Simulation summary

a single Bi adatom on bare NiSi(010), in the setting Pnma, whose b is the shortest axis
functional: transition-state theory on r²SCAN+rVV10
remark: this method missed its lab check on barriers; probably depends on the cell's size; the thin slab distorts; the surface is metastable, as it has a lower form
rate constant k_hop(25 °C) per path, easiest direction: 36000 s⁻¹
rate constant k_hop(100 °C) per path, easiest direction: 1.2e+06 s⁻¹
rate constant k_hop(250 °C) per path, easiest direction: 6.5e+07 s⁻¹
rate constant k_hop(400 °C) per path, easiest direction: 6e+08 s⁻¹

one Co adatom on strained Rh(111) (ε_xx = ε_yy = +3%)
functional: transition-state theory on r²SCAN+rVV10 with PBEsol's prefactor
remark: not checked against measurements; the slab's magnetism may be an artefact
rate constant k_hop(25 °C) per path, easiest direction: 6.8e+09 s⁻¹
rate constant k_hop(100 °C) per path, easiest direction: 2.4e+10 s⁻¹
rate constant k_hop(250 °C) per path, easiest direction: 1e+11 s⁻¹

individual Mg atom on the (100) surface of Pt
functional: transition-state theory on RPBE with r²SCAN+rVV10's prefactor
remark: the same calculation in r2SCAN+rVV10 missed its lab check on barriers
rate constant k_hop(25 °C) per path, easiest direction: 2.4 s⁻¹
rate constant k_hop(100 °C) per path, easiest direction: 730 s⁻¹
rate constant k_hop(250 °C) per path, easiest direction: 500000 s⁻¹
rate constant k_hop(400 °C) per path, easiest direction: 1.8e+07 s⁻¹

single Ir atom adsorbed on Au(111) at a biaxial strain of −3%
functional: transition-state theory on r²SCAN+rVV10
remark: not checked against measurements; functionals disagree on its spin
rate constant k_hop(25 °C) per path, easiest direction: 6.2e+09 s⁻¹
rate constant k_hop(100 °C) per path, easiest direction: 2.1e+10 s⁻¹
rate constant k_hop(250 °C) per path, easiest direction: 8.8e+10 s⁻¹

one Ag adatom on strained Ir(111) (ε_xx = ε_yy = +3%)
functional: transition-state theory on r²SCAN+rVV10
remark: not checked against measurements; the program warned about an electronic state; only a scale, as the barrier is under 3 kT
rate constant k_hop(250 °C) per path, easiest direction: 9e+10 s⁻¹
rate constant k_hop(400 °C) per path, easiest direction: 1.7e+11 s⁻¹

Bi adatom on bare RuAl(110)
functional: transition-state theory on RPBE with rev-vdW-DF2's prefactor
remark: the same calculation in r2SCAN+rVV10 missed its lab check on barriers
rate constant k_hop(25 °C) per path, easiest direction: 5700 s⁻¹
rate constant k_hop(100 °C) per path, easiest direction: 280000 s⁻¹
rate constant k_hop(250 °C) per path, easiest direction: 2.4e+07 s⁻¹
rate constant k_hop(400 °C) per path, easiest direction: 2.8e+08 s⁻¹

individual S atom on the (0001) surface of Mg
functional: transition-state theory on RPBE with r²SCAN+rVV10's prefactor
remark: the same calculation in r2SCAN+rVV10 missed its lab check on barriers
rate constant k_hop(25 °C) per path, easiest direction: 1.1e+08 s⁻¹
rate constant k_hop(100 °C) per path, easiest direction: 9.8e+08 s⁻¹
rate constant k_hop(250 °C) per path, easiest direction: 1.2e+10 s⁻¹
rate constant k_hop(400 °C) per path, easiest direction: 4.6e+10 s⁻¹

one Mn adatom on strained Cu(110) (ε_xx = ε_yy = +3%)
functional: transition-state theory on RPBE with r²SCAN+rVV10's prefactor
remark: not checked against measurements; the adatom is metastable, as it's lower once it enters or rearranges the surface; only a scale, as the barrier is under 3 kT
rate constant k_hop(250 °C) per path, easiest direction: 1.3e+11 s⁻¹
rate constant k_hop(400 °C) per path, easiest direction: 2.4e+11 s⁻¹

single Ti atom adsorbed on Al(111) at a biaxial strain of −1.5%
functional: transition-state theory on PBEsol with r²SCAN+rVV10's prefactor
remark: not checked against measurements
rate constant k_hop(25 °C) per path, easiest direction: 6.2e+10 s⁻¹
rate constant k_hop(100 °C) per path, easiest direction: 1.3e+11 s⁻¹

a single B adatom on Mo(211)
functional: transition-state theory on PBEsol with r²SCAN+rVV10's prefactor
remark: the same calculation in r2SCAN+rVV10 missed its lab check on barriers
rate constant k_hop(25 °C) per path, easiest direction: 0.042 s⁻¹
rate constant k_hop(100 °C) per path, easiest direction: 32 s⁻¹
rate constant k_hop(250 °C) per path, easiest direction: 61000 s⁻¹
rate constant k_hop(400 °C) per path, easiest direction: 4.1e+06 s⁻¹

individual B atom on the (211) surface of W
functional: transition-state theory on RPBE with PBEsol's prefactor
remark: the same calculation in r2SCAN+rVV10 missed its lab check on barriers
rate constant k_hop(25 °C) per path, easiest direction: 0.00096 s⁻¹
rate constant k_hop(100 °C) per path, easiest direction: 1.7 s⁻¹
rate constant k_hop(250 °C) per path, easiest direction: 8200 s⁻¹
rate constant k_hop(400 °C) per path, easiest direction: 920000 s⁻¹

isolated V adatom on the bare TiN(100) surface
functional: transition-state theory on r²SCAN+rVV10
remark: this method missed its lab check on barriers; the program warned about an electronic state
rate constant k_hop(25 °C) per path, easiest direction: 200000 s⁻¹
rate constant k_hop(100 °C) per path, easiest direction: 4.7e+06 s⁻¹
rate constant k_hop(250 °C) per path, easiest direction: 1.7e+08 s⁻¹
rate constant k_hop(400 °C) per path, easiest direction: 1.2e+09 s⁻¹

single Mn atom adsorbed on Ru(0001) at a biaxial strain of −1.5%
functional: transition-state theory on r²SCAN+rVV10
remark: not checked against measurements; only a scale, as the barrier is under 3 kT
rate constant k_hop(250 °C) per path, easiest direction: 1.1e+11 s⁻¹
rate constant k_hop(400 °C) per path, easiest direction: 2.1e+11 s⁻¹

Pd adatom on bare NiAl(110)
functional: transition-state theory on RPBE with r²SCAN+rVV10's prefactor
remark: the same calculation in r2SCAN+rVV10 missed its lab check on barriers
rate constant k_hop(25 °C) per path, easiest direction: 2e+07 s⁻¹
rate constant k_hop(100 °C) per path, easiest direction: 2e+08 s⁻¹
rate constant k_hop(250 °C) per path, easiest direction: 2.9e+09 s⁻¹
rate constant k_hop(400 °C) per path, easiest direction: 1.3e+10 s⁻¹

a single Hf adatom on bare WC(0001), ending in W
functional: transition-state theory on RPBE with r²SCAN+rVV10's prefactor
remark: the same calculation in r2SCAN+rVV10 missed its lab check on barriers
rate constant k_hop(25 °C) per path, easiest direction: 2.3e+09 s⁻¹
rate constant k_hop(100 °C) per path, easiest direction: 8.3e+09 s⁻¹
rate constant k_hop(250 °C) per path, easiest direction: 3.7e+10 s⁻¹

a single H adatom on bare MgO(100)
functional: transition-state theory on HSE06//r²SCAN+rVV10 with r²SCAN+rVV10's prefactor
remark: the same calculation in r2SCAN+rVV10 missed its lab check on barriers
rate constant k_hop(25 °C) per path, easiest direction: 4.5e+09 s⁻¹
rate constant k_hop(100 °C) per path, easiest direction: 3.3e+10 s⁻¹
rate constant k_hop(250 °C) per path, easiest direction: 3.6e+11 s⁻¹
rate constant k_hop(400 °C) per path, easiest direction: 1.5e+12 s⁻¹

Mg adatom on bare InP(110)
functional: transition-state theory on HSE06//r²SCAN+rVV10 with r²SCAN+rVV10's prefactor
remark: the same calculation in r2SCAN+rVV10 missed its lab check on barriers; the adatom is metastable, as it's lower once it enters or rearranges the surface; the prefactor is assumed, and may be tenfold off
rate constant k_hop(25 °C) per path, easiest direction: 0.50 s⁻¹
rate constant k_hop(100 °C) per path, easiest direction: 220 s⁻¹
rate constant k_hop(250 °C) per path, easiest direction: 220000 s⁻¹
rate constant k_hop(400 °C) per path, easiest direction: 1e+07 s⁻¹

one W adatom on strained Ag(111) (ε_xx = ε_yy = +3%)
functional: transition-state theory on RPBE with r²SCAN+rVV10's prefactor
remark: not checked against measurements; only a scale, as the barrier is under 3 kT
rate constant k_hop(25 °C) per path, easiest direction: 5.5e+11 s⁻¹
rate constant k_hop(100 °C) per path, easiest direction: 6.3e+11 s⁻¹
rate constant k_hop(250 °C) per path, easiest direction: 7.4e+11 s⁻¹
rate constant k_hop(400 °C) per path, easiest direction: 8.1e+11 s⁻¹

individual H atom on the (0001) surface of Hf
functional: transition-state theory on RPBE with PBEsol's prefactor
remark: the same calculation in r2SCAN+rVV10 missed its lab check on barriers; the slab's magnetism may be an artefact
rate constant k_hop(25 °C) per path, easiest direction: 5.8e+08 s⁻¹
rate constant k_hop(100 °C) per path, easiest direction: 4.6e+09 s⁻¹
rate constant k_hop(250 °C) per path, easiest direction: 4.9e+10 s⁻¹
rate constant k_hop(400 °C) per path, easiest direction: 1.9e+11 s⁻¹

isolated Cr adatom on a 1T-PtS2 monolayer
functional: transition-state theory on rev-vdW-DF2 with r²SCAN+rVV10's prefactor
remark: the same calculation in r2SCAN+rVV10 missed its lab check on barriers; a closer site of lower spin may have been missed
rate constant k_hop(25 °C) per path, easiest direction: 6.3e+08 s⁻¹
rate constant k_hop(100 °C) per path, easiest direction: 3.5e+09 s⁻¹
rate constant k_hop(250 °C) per path, easiest direction: 2.4e+10 s⁻¹
rate constant k_hop(400 °C) per path, easiest direction: 7.2e+10 s⁻¹

a single In adatom on diamond(111), with one H on each top C atom
functional: transition-state theory on PBEsol
remark: the same calculation in r2SCAN+rVV10 missed its lab check on barriers; a barrier under about 0.01 eV isn't resolved; the prefactor is assumed, and may be tenfold off; only a scale, as the barrier is under 3 kT
rate constant k_hop(25 °C) per path, easiest direction: 4.9e+12 s⁻¹
rate constant k_hop(100 °C) per path, easiest direction: 6.5e+12 s⁻¹
rate constant k_hop(250 °C) per path, easiest direction: 9.5e+12 s⁻¹
rate constant k_hop(400 °C) per path, easiest direction: 1.3e+13 s⁻¹

a single Bi adatom on monolayer 1T-ZrS2
functional: transition-state theory on r²SCAN+rVV10
remark: this method missed its lab check on barriers; may depend on the cell and k-mesh; the prefactor is assumed, and may be tenfold off; only a scale, as the barrier is under 3 kT
rate constant k_hop(400 °C) per path, easiest direction: 9e+11 s⁻¹

one Ga atom adsorbed on θ-TaN(0001) with NH occupying every site of the next N layer
functional: transition-state theory on RPBE with rev-vdW-DF2's prefactor
remark: the same calculation in r2SCAN+rVV10 missed its lab check on barriers; an idealized termination
rate constant k_hop(25 °C) per path, easiest direction: 4.3e+10 s⁻¹
rate constant k_hop(100 °C) per path, easiest direction: 9.8e+10 s⁻¹

a single Ag adatom on bare RuO2(110)
functional: transition-state theory on RPBE with rev-vdW-DF2's prefactor
remark: the same calculation in r2SCAN+rVV10 missed its lab check on barriers; the search for paths was incomplete; the slab's magnetism may be an artefact; only a scale, as the barrier is under 3 kT
rate constant k_hop(100 °C) per path, easiest direction: 2.2e+11 s⁻¹
rate constant k_hop(250 °C) per path, easiest direction: 4.5e+11 s⁻¹
rate constant k_hop(400 °C) per path, easiest direction: 6.6e+11 s⁻¹